compound & space group & system & method & remark & result \\
\hline
diamond cubic Si & Fd3̄m, cubic & Al_Si–N_Si, lowest-energy structure taken separately for each charge & hybrid DFT (HSE06) & a charge isn't stable at this strain & formation energy relative to the unstrained crystal at -1.5% hydrostatic volume strain, charge -1, Fermi energy at the valence band edge -139 meV; strain-induced change in formation energy of the defect in charge state -1 with the Fermi level at the valence band maximum, most favourable orientation, (001) biaxial strain of -2% -443 meV \\
4H-SiC & - & Os_Si, lowest-energy structure taken separately for each charge & hybrid DFT (HSE06) & not checked against measurements & formation energy relative to the unstrained crystal at -1.5% hydrostatic volume strain, charge +1, Fermi energy at the valence band edge 122 meV; formation energy relative to the unstrained crystal at +1.5% hydrostatic volume strain, charge +1, Fermi energy at the valence band edge -117 meV; strain-induced shift in formation energy under -2% in-plane biaxial strain on (001), q = +1, EF = E_VBM 400 meV; strain-induced shift in formation energy under +2% in-plane biaxial strain on (001), q = +1, EF = E_VBM -224 meV; ΔE_form (-1% strain, uniaxial stress ∥ [100], q = +1, EF at VBM, most stable orientation) 119 meV; ΔE_form (+1% strain, uniaxial stress ∥ [100], q = +1, EF at VBM, most stable orientation) -34 meV \\
HfO₂ & Pca2₁, orthorhombic & F_O–N_O, lowest-energy structure taken separately for each charge & hybrid DFT (HSE06) & the supercell may bias an open shell's anisotropy; not checked against measurements & formation energy relative to the unstrained crystal at -1.5% hydrostatic volume strain, charge +1, Fermi energy at the valence band edge 52 meV; formation energy relative to the unstrained crystal at +1.5% hydrostatic volume strain, charge +1, Fermi energy at the valence band edge -56 meV; strain-induced shift in formation energy under -2% in-plane biaxial strain on (001), q = +1, EF = E_VBM 90 meV; strain-induced shift in formation energy under +2% in-plane biaxial strain on (001), q = +1, EF = E_VBM -89 meV; ΔEf (q = +1, EF = E_VBM) at -1% strain under uniaxial stress along [100] 27 meV; ΔEf (q = +1, EF = E_VBM) at +1% strain under uniaxial stress along [100] -28 meV \\